DFT results

r2SCAN on r2SCAN+rVV10 geometries run on bare CoSi2(111), ending in a Si-Co-Si trilayer, surface Si atom (bonded to 3 Co and 3 Si, and to Sn of the adsorbate; 0.1 Å below the adsorbate-free surface's top heavy atom) beside intact adsorbed SnCl4, coverage 0.91 per nm² (remark: partly dissociated, with a bond stretched by over 18%; at best metastable, as a reacted form is lower) finished: Bader charge of Si (ground state) = 0.42 e, Bader charge of Si (with the core hole, counting its charge) = -0.54 e
r2SCAN on r2SCAN+rVV10 geometries run on bare Si(111), with adatoms and rest atoms (2×2), surface Si atom (bonded to 3 Si, and to C of the adsorbate; 0.2 Å above the adsorbate-free surface's top heavy atom) beside intact adsorbed aniline, coverage 0.65 per nm² (remark: the real surface's full reconstruction is left out) finished: Bader charge of Si (ground state) = 0.62 e, Bader charge of Si (with the core hole, counting its charge) = -0.46 e
r2SCAN on r2SCAN+rVV10 geometries run on bare Ta(110), Si atom (bonded to 2 N and 2 C) of intact adsorbed SiMe2(NMe2)2, coverage 0.81 per nm² (remark: at best metastable, as a reacted form is lower) finished: Bader charge of Si (ground state) = 2.87 e, Bader charge of Si (with the core hole, counting its charge) = 2.21 e, adsorbate's gain of Bader electrons with the core hole (which overstates the charge transfer) = 0.51
r2SCAN on r2SCAN+rVV10 geometries run on α-cristobalite SiO2 (101) with silanol number αOH = 4.9 nm⁻² (single silanols), Si atom (in C3H9O4Si; bonded to 2 O and C, and to O of the surface) of the adsorbed product of the step O-SiHMe(OEt)* + O3 → O-SiMe(OEt)(OOOH)* (earlier: SiHMe(OEt)2 binds at O-H and loses OEt as EtOH), θ = 0.61 nm⁻² (remark: the product may have lower forms) finished: Bader charge of Si (ground state) = 3.09 e, Bader charge of Si (with the core hole, counting its charge) = 2.96 e, adsorbate's gain of Bader electrons with the core hole (which overstates the charge transfer) = 0.22
r2SCAN meta-GGA run on 4H-SiC (space group No. 186), B_{C}–Cl_{C} center, 4H polytype, charge +2, on the C site with 4 Si at 1.88 to 1.90 Å and the C site with 4 Si at 1.89 Å, atom: Si with 2 C at 1.83 Å, 1 B at 1.85 Å and 1 Cl at 2.33 Å, 1.8 Å from the defect finished: Bader charge of Si (ground state) = 2.47 e, change in the Bader charge of Si (from the perfect crystal) = -0.27 e
r2SCAN on r2SCAN+rVV10 geometries run on clean (0001) surface of β-Si3N4, Si atom (bonded to 3 Cl and Si, and to N of the surface; one of 2 alike) of intact adsorbed Si2Cl6, θ = 0.67 nm⁻² (remark: the surface is metastable, as it has a lower form; partly dissociated, with a bond stretched by over 18%; at best metastable, as a reacted form is lower) finished: Bader charge of Si (ground state) = 2.02 e, Bader charge of Si (with the core hole, counting its charge) = 1.43 e, adsorbate's gain of Bader electrons with the core hole (which overstates the charge transfer) = 0.46, range of the initial-state Si 2p3/2 shifts over the like atoms (highest less lowest) = 0.33 eV